We ran Boltzmann equation in r²SCAN+rVV10 on ZrSn2Se4 (space group Pbam) and found that its off-diagonal share of the lattice thermal conductivity at 300 K from r2SCAN Boltzmann transport is 8.29 %, its average phonon linewidth-to-frequency ratio at 300 K from the Boltzmann transport equation with r2SCAN is 2.87 % and its average lattice thermal conductivity at 300 K from the Boltzmann transport equation with r2SCAN is 1.22 W/m-K. We ran r²SCAN+rVV10 on SnGeSb2Te2 (space group P3m1) and found that its bulk modulus B is 33 GPa. When CaPtHf2O6 (space group Cmmm) is calculated with DFT (r2SCAN), the calculated density is 8.86 g/cc, the formation energy ΔEcp relative to the most competing phases is 62 meV atom⁻¹ and the E_coh per atom is 6.77 eV/atom. We ran r²SCAN+rVV10 on CsAu2(001) (space group Immm) and found that its specific surface energy is 0.39 J m⁻². We ran DFT (r2SCAN) on gadolinium(III) oxide(11-20) (space group R-3c) and found that its specific surface energy is 1.26 J m⁻². When NaNbO2(0001) (space group P63/mmc) is calculated with r²SCAN+rVV10, the IP is 2.82 eV. We ran DFT (r2SCAN) on the (100) surface of Tl2NiTiO6 (space group P21/c) and found that its specific surface energy is 1.06 J m⁻². When BeFeSiO4 (space group R-3) is calculated with r²SCAN+U, the average linear thermal expansion coefficient at 300 K from r2SCAN+U in the full quasi-harmonic approximation is 3.0 ppm/K, the proportion of the positive part of the thermal expansion coefficient α at 300 K cancelled by phonons with Grüneisen parameter γ < 0, from r2SCAN with a Hubbard U correction is 25 % and the thermoelastic relaxation strength at 300 K (r2SCAN+U) is 1.13 parts per thousand. When PbHgS2 (space group C2/m) is calculated with DFT-PBEsol, the calculated density is 8.18 g/cc, the formation energy ΔEcp relative to the most competing phases is 69 meV atom⁻¹ and the total DOS at the Fermi energy is 0.01 per eV per atom. We ran DFT (r2SCAN) on Gd5Sc3O12 (space group P21/c) and found that its average volume per atom is 13.1 Å^3/atom. When Hf2TiNb3O9N3 (space group P21) is calculated with hybrid DFT (HSE06), the εs is 23.1. When LiLaYAuO6 (space group P21) is calculated with DFT (r2SCAN), the G is 56 GPa and the Young's modulus E is 145 GPa. We ran hybrid DFT (HSE06) on SnSi (space group P63mc) and found that its calculated direct gap Eg^dir is 0.71 eV, its calculated density is 4.50 g/cc and its formation energy ΔEcp relative to the most competing phases is 159 meV atom⁻¹. When La4Se3S (space group Pm-3m) is calculated with r²SCAN+rVV10, the heat of formation is -2.31 eV/atom. We ran DFT (r2SCAN) on delafossite LuAgO2(01-15) and found that its specific surface energy is 1.08 J m⁻². We ran DFT (r2SCAN) on MnP-type platinum monosilicide and found that its calculated density is 12.29 g/cc, its formation energy ΔEcp relative to the most competing phases is -32 meV atom⁻¹, its E_coh per atom is 5.86 eV/atom and its total DOS at the Fermi energy is 0.22 per eV per atom. Experiment gives it a density of 12.4 g/cm³ (300 K). We ran DFT-PBEsol on Mg2HfTiN4(01-18) (space group R-3m) and found that its IP is 4.16 eV. We ran DFT (r2SCAN) on Sc6ReRu7Sn2 (space group R-3m) (remark: the magnetic order is undecided) and found that its magnetic moment is 0.05 μ_B/atom. We ran DFT (r2SCAN) on YbRh3Ga2 (space group P6/mmm) (remark: the magnetic order is undecided) and found that its magnetic moment is 0.05 μ_B/atom. When Cs3TaTe2S2 (space group Pnma) is calculated with r²SCAN+rVV10, the G is 6 GPa and the Young's modulus E is 17 GPa. We ran Boltzmann equation in r²SCAN+U on TiTaVO6 (space group I41md) (temperature: 300) (remark: without scattering by spins) and found that its average lattice thermal conductivity at 300 K (r2SCAN+U) is 3.72 W/m-K. When Be8BAsSe2S6 (space group P3m1) is calculated with DD-RSH-CAM with spin-orbit coupling, the calculated band-gap energy is 2.77 eV. We ran perturbation theory (r²SCAN) on Ag2InGaTe4 (space group I-4) (temperature: 600, bands: hse06, carriers: holes, doping: 19) and found that its ε∞ used in AMSET is 9.9. When As2Te2S(0001) (space group R-3m) is calculated with r²SCAN+rVV10, the specific surface energy is 0.17 J m⁻². When MgGa2SnN4 (space group I-42m) is calculated with DFT (r2SCAN), the average volume per atom is 12.6 Å^3/atom. We ran DFT (r2SCAN) on 4H-barium ruthenium trioxide and found that its bulk modulus B is 110 GPa. When MoO(SO4) (space group P4/n) is calculated with r²SCAN+D4, the calculated density is 4.39 g/cc and the formation energy ΔEcp relative to the most competing phases is 41 meV atom⁻¹. We ran DFT (r2SCAN) on PtGeO4 (space group Fdd2) and found that its calculated density is 9.09 g/cc, its formation energy ΔEcp relative to the most competing phases is 1 meV atom⁻¹ and its E_coh per atom is 4.71 eV/atom. We ran DFT (r2SCAN) on Li4NbO4 (space group P2/c) (remark: the magnetic order is undecided) and found that its site magnetic moment (max.) is 0.08 μB, its saturation magnetisation μ_0M_s is 0.02 T, its modulus of the electron spin polarization P(EF) is 55 % and its energy advantage of parallel spin alignment over the best alternative arrangement is 1 meV per magnetic atom. We ran the bands' velocities (r²SCAN, with PBEsol's spin-orbit correction) on ZrPdPt2 (space group P4/mmm) (spin-orbit: if heavy) and found that its r2SCAN plasma energy including any spin-orbit correction is 2.40 eV. When Al2VO5 (space group C2/c) is calculated with HSE06, on the structure from r²SCAN, of the electrons alone, at long wavelengths, the birefringence magnitude is 0.133 and the index of refraction is 2.061. When Er2SiO4Se (space group Pbcm) is calculated with DFT (r2SCAN), the average volume per atom is 13.6 Å^3/atom.